Simulation summary

HISS run on PbZn2SeTe2 (Cm, no. 8), lattice fixed to that of PbCd2SeTe2 finished: theoretical band gap = 1.9 eV